InGaZnO4 in the amorphous state, Ga atom (bonded to 4 O at 1.81 to 1.88 Å), pristine, quenched model 7; HSE06 on r²SCAN geometries (remark: such values missed their lab check; a learned potential made the glass); C_Q(⁷¹Ga): 9.2 MHz